First-principles data

According to r²SCAN, a neutral S-on-Sb antisite in CoSbS (space group P213) (24-atom cell, from the pure elements) has a defect formation energy of 0.50 eV.